Calculated properties

AcLa$_{3}$O$_{4}$Cl$_{4}$ in Pmm2 by HSE06 hybrid DFT -> net magnetic moment μ 0.00 μB per atom
AgCuPt$_{4}$Ca$_{4}$ in Pmmm by r2SCAN meta-GGA -> net magnetic moment μ 0.00 μB per atom
VMn$_{3}$O$_{6}$ in P$\bar{3}$m1 by r²SCAN+U (remark: the magnetic order is undecided) -> net magnetic moment μ 0.42 μB per atom
Pt$_{3}$PrB in P4mm by r2SCAN meta-GGA (remark: 4f moments left out) -> net magnetic moment μ 0.00 μB per atom
vanadyl molybdate in P4/n by r²SCAN+U -> net magnetic moment μ 0.00 μB per atom
tetragonal AuCsCl$_{3}$ perovskite by r2SCAN meta-GGA -> net magnetic moment μ 0.00 μB per atom
CrTl$_{3}$Cl$_{5}$ in Cmcm by r²SCAN+U+rVV10 -> net magnetic moment μ 0.00 μB per atom
BaLiSb in P6$_{3}$/mmc by r²SCANh -> net magnetic moment μ 0.00 μB per atom
NaNi2O4 in Imma by r²SCAN+U -> net magnetic moment μ 0.14 μB per atom
Cs2WS4 in Pm by r²SCAN+rVV10 -> net magnetic moment μ 0.00 μB per atom
Ir$_{4}$ThB$_{4}$ in P4$_{2}$/n by r2SCAN meta-GGA -> net magnetic moment μ 0.00 μB per atom
BiTlLi$_{2}$ in Fm$\bar{3}$m by r2SCAN meta-GGA -> net magnetic moment μ 0.00 μB per atom
Pt$_{6}$IrRh$_{2}$B in R3m by r2SCAN meta-GGA -> net magnetic moment μ 0.00 μB per atom
Pb$_{2}$SeF$_{2}$ in P$\bar{3}$m1 by r²SCAN+rVV10 -> net magnetic moment μ 0.00 μB per atom
Li5YS4 in R3m by r2SCAN meta-GGA -> net magnetic moment μ 0.00 μB per atom
Ni$_{2}$HfSi$_{2}$ in I4/mmm by r2SCAN meta-GGA -> net magnetic moment μ 0.00 μB per atom